orthorhombic Ni₂PdO₄ (space group Cmmm) by GAM (remark: not the ground state; doubtful: the cell and its end members may not have kept one structure) => energy of mixing from Ni3O4 and Pd3O4 in the Cmmm structure 17.95 meV/atom